Ga substituting for Zn (site 4 of 4) in Cd3Zn4Te7 in R3m (8.33% Ga) was studied in HSE06 (remark: doubtful: the k-mesh, or the interpolation on it, may be too coarse), where its theoretical largest energy gap near the Fermi level equals 1.096 eV.